Calculated properties

At the r2SCAN level, the (11-20) surface of wurtzite SiGe [P63mc] (7.9 Å film, hydrogen-capped) (remark: doubtful: it includes the strain energy of another functional's geometry) shows a surface energy relative to the bulk and H2 molecules of 0.246 J/m².
According to PBEsol, carbon (111) [Fd3̄m] (8.2 Å layer with hydrogen surface passivation) has a surface energy relative to the bulk and H2 molecules of -0.922 J/m².
According to SevenNet-l3i5 (machine-learned potential), wurtzite carborundum (112̄0) (4.6 Å layer with hydrogen surface passivation) has a surface energy relative to the bulk and H2 molecules of -0.082 J/m².
At the PET-OMat-S (machine-learned potential) level, SnSi₅ (112̄0) [P3m1] (4.0 Å layer with hydrogen surface passivation) shows a surface energy relative to the bulk and H2 molecules of 0.053 J/m².
At the PBEsol level, elemental silicon (110) (13.6 Å layer with hydrogen surface passivation) (remark: doubtful: it includes the strain energy of another functional's geometry) shows a surface energy relative to the bulk and H2 molecules of 0.187 J/m².
At the LDA level, SnSi₂Ge₃ (112̄0) [P3m1] (8.1 Å layer with hydrogen surface passivation) (remark: doubtful: it includes the strain energy of another functional's geometry) shows a surface energy relative to the bulk and H2 molecules of 0.056 J/m².
At the PBE level, ordered Sn₀.₅Ge₀.₂₅Si₀.₂₅ (112̄0) [R3m] (6.5 Å layer with hydrogen surface passivation) shows a surface energy relative to the bulk and H2 molecules of 0.341 J/m².
At the r2SCAN level, zinc-blende Sn₀.₅Ge₀.₅ (110) (10.8 Å layer with hydrogen surface passivation) (remark: doubtful: it includes the strain energy of another functional's geometry) shows a surface energy relative to the bulk and H2 molecules of 0.441 J/m².
According to PET-OMat-S (machine-learned potential), the (110) surface of gray tin (elemental tin) (4.7 Å layer with hydrogen surface passivation) has a surface energy relative to the bulk and H2 molecules of 0.389 J/m².
According to PBEsol, 4H-germanium (0001) [P6₃/mmc] (6.7 Å layer with hydrogen surface passivation) has a surface energy relative to the bulk and H2 molecules of 0.187 J/m².
At the PBEsol level, the (100) surface of Ge5Si [Imm2] (6.0 Å film, hydrogen-capped) shows a surface energy relative to the bulk and H2 molecules of 0.333 J/m².
At the LDA level, the (11-20) surface of SnGe3 [R3m] (6.3 Å film, hydrogen-capped) (remark: doubtful: it includes the strain energy of another functional's geometry) shows a surface energy relative to the bulk and H2 molecules of 0.200 J/m².
According to PET-OMat-S (machine-learned potential), the (101) surface of SnSi2 [I41/amd] (4.0 Å film, hydrogen-capped) has a surface energy relative to the bulk and H2 molecules of 0.140 J/m².
At the PET-MAD-S 1.6 (machine-learned potential) level, SnGe₂ (100) [C2/m] (6.3 Å layer with hydrogen surface passivation) shows a surface energy relative to the bulk and H2 molecules of 0.516 J/m².
At the r2SCAN level, GeSi₅ (100) [Imm2] (5.8 Å layer with hydrogen surface passivation) shows a surface energy relative to the bulk and H2 molecules of 0.171 J/m².
At the PBE level, ordered Si₀.₂₅Ge₀.₇₅ (112̄0) [R3m] (8.0 Å layer with hydrogen surface passivation) shows a surface energy relative to the bulk and H2 molecules of 0.293 J/m².